DFT results

[PBE] quartz (silica) (space group P3221), +1.2% biaxial strain in the (0001) plane: lowest optical phonon at the zone centre (negative if imaginary) = 104.5 cm⁻¹, mean electronic relative permittivity = 2.392 [lab value: unstrained SiO2 (α-quartz, P3121): electronic permittivity 2.4]
[PBE] CuPt-ordered In2SbAs (space group R3m): lowest optical phonon at the zone centre (negative if imaginary) = 36.34 cm⁻¹